DFT results

* Pb3Bi2 (space group P-3m1): PBEsol minimum optical phonon frequency ω_min at the Γ point (imaginary modes negative) 35.54 cm-1
* InAlO3 (space group R32), biaxial ε∥ = +1.6%, (11-20) plane: PBEsol out-of-plane strain ε⊥ for the (11-20) orientation -1.310 %